PBEsol+DMFT predicts that PdTe2 (P-3m1) has a largest lasting magnetic moment of any d shell in the paramagnetic regime of 0.035 μB, a maximum short-time (τ = 0) d-shell moment of 0.805 μB and a quasiparticle mass enhancement of 1.017. PBEsol+DMFT gives Nb1 O4 Sr2 (I4/mmm) (at 5 GPa) a largest lasting magnetic moment of any d shell in the paramagnetic regime of 0.348 μB, a maximum short-time (τ = 0) d-shell moment of 1.489 μB and a quasiparticle mass enhancement of 1.376. PBEsol+DMFT predicts that N1 V1 (I4/mmm) (on the lattice of FeN) has a largest lasting magnetic moment of any d shell in the paramagnetic regime of 0.303 μB, a maximum short-time (τ = 0) d-shell moment of 1.739 μB and a quasiparticle mass enhancement of 1.451. PBEsol+DMFT predicts that Ge1 Sr1 Ti1 (P4/nmm) has a largest lasting magnetic moment of any d shell in the paramagnetic regime of 0.426 μB, a maximum short-time (τ = 0) d-shell moment of 1.690 μB and a quasiparticle mass enhancement of 1.345. PBEsol+DMFT predicts that Cu1 Nb1 (P4/mmm) has a largest lasting magnetic moment of any d shell in the paramagnetic regime of 0.138 μB, a maximum short-time (τ = 0) d-shell moment of 1.760 μB and a quasiparticle mass enhancement of 1.107. PBEsol+DMFT gives Sr2PdPt (R3m) a largest lasting magnetic moment of any d shell in the paramagnetic regime of 0.032 μB, a maximum short-time (τ = 0) d-shell moment of 0.530 μB and a quasiparticle mass enhancement of 1.009. PBEsol+DMFT predicts that Gd1 In1 Pd2 (Immm) has a largest lasting magnetic moment of any d shell in the paramagnetic regime of 0.000 μB, a maximum short-time (τ = 0) d-shell moment of 0.730 μB and a quasiparticle mass enhancement of 1.010. PBEsol+DMFT gives Mo3 Nb1 Ta2 (P4/mmm) a largest lasting magnetic moment of any d shell in the paramagnetic regime of 0.088 μB, a maximum short-time (τ = 0) d-shell moment of 1.742 μB and a quasiparticle mass enhancement of 1.073. PBEsol+DMFT predicts that Co1 N1 Zn3 (P4/mmm) (+2% uniaxial strain along [001]) has a largest lasting magnetic moment of any d shell in the paramagnetic regime of 0.467 μB, a maximum short-time (τ = 0) d-shell moment of 1.447 μB and a quasiparticle mass enhancement of 1.759. PBEsol+DMFT gives Ag1 Au1 Pd1 Sn2 (P3m1) (on the lattice of PdAuCuSn2) a largest lasting magnetic moment of any d shell in the paramagnetic regime of 0.000 μB, a maximum short-time (τ = 0) d-shell moment of 0.676 μB and a quasiparticle mass enhancement of 1.004. PBEsol+DMFT predicts that Hf3 Si2 V1 (Cmmm) has a largest lasting magnetic moment of any d shell in the paramagnetic regime of 0.313 μB, a maximum short-time (τ = 0) d-shell moment of 1.834 μB and a quasiparticle mass enhancement of 1.129. PBEsol+DMFT predicts that pyrite-type CoTe2 has a largest lasting magnetic moment of any d shell in the paramagnetic regime of 0.357 μB, a maximum short-time (τ = 0) d-shell moment of 1.396 μB and a quasiparticle mass enhancement of 1.535.